First-principles data

Task: estimate the r2SCAN+rVV10 result for Mo$_2$W$_3$Te$_6$Cl$_6$ (P31m, #157).
Answer: mean atomic volume 25.1 Å3/atom

Q: What does r2SCAN give for Sc2Zr2O7 (Cm)?
A: The mean atomic volume is 11.7 Å3/atom.